Calculated properties

Compound  Space group  Theory  Result
monoclinic TaLi5O5  C2/m  r2SCAN meta-GGA  mean Bader basin volume (Li) 3.1 Å³; mean Bader basin volume (Ta) 8.8 Å³; mean Bader basin volume (O) 16.3 Å³
rhombohedral Co2FeHf  R-3m  r2SCAN meta-GGA  mean Bader basin volume (Hf) 13.9 Å³; mean Bader basin volume (Fe) 12.6 Å³; mean Bader basin volume (Co) 13.5 Å³
tetragonal VMnMg30O32  P4/mmm  r2SCAN+U  mean Bader basin volume (Mg) 4.5 Å³; mean Bader basin volume (Mn) 9.0 Å³; mean Bader basin volume (V) 9.4 Å³; mean Bader basin volume (O) 14.0 Å³
monoclinic VCs2TeSe2  C2/m  r2SCAN+rVV10  mean Bader basin volume (Cs) 40.3 Å³; mean Bader basin volume (V) 12.0 Å³; mean Bader basin volume (Te) 55.6 Å³; mean Bader basin volume (Se) 41.9 Å³
orthorhombic Co3Pr2Ge5  Ibam  r2SCAN meta-GGA  mean Bader basin volume (Pr) 19.2 Å³; mean Bader basin volume (Co) 14.2 Å³; mean Bader basin volume (Ge) 18.1 Å³
cubic Rh3ErB  Pm-3m  r2SCAN meta-GGA  mean Bader basin volume (Er) 13.7 Å³; mean Bader basin volume (Rh) 17.2 Å³; mean Bader basin volume (B) 6.4 Å³
Sc2Ni2Rh4B  I4/mmm  r2SCAN meta-GGA  mean Bader basin volume (Sc) 9.6 Å³; mean Bader basin volume (Ni) 12.6 Å³; mean Bader basin volume (Rh) 17.3 Å³; mean Bader basin volume (B) 6.3 Å³
orthorhombic InCo5  Cmmm  r2SCAN meta-GGA  mean Bader basin volume (Co) 12.0 Å³; mean Bader basin volume (In) 15.4 Å³